Computed values

At the r2SCAN level, NbMn6FeAs2 in P4mm shows a maximum local magnetic moment of 3.82 Bohr magnetons, a net magnetization of 1.19 T, a magnitude of the spin polarization at the Fermi level of 70 % and an energy advantage of parallel spin alignment over the best alternative arrangement of -76 meV per magnetic atom.
At the r2SCAN level, Cu<sub>2</sub>Ta<sub>3</sub>S<sub>6</sub> in P6<sub>3</sub>/mmc, hexagonal shows a net magnetization of 0.0 μB/atom.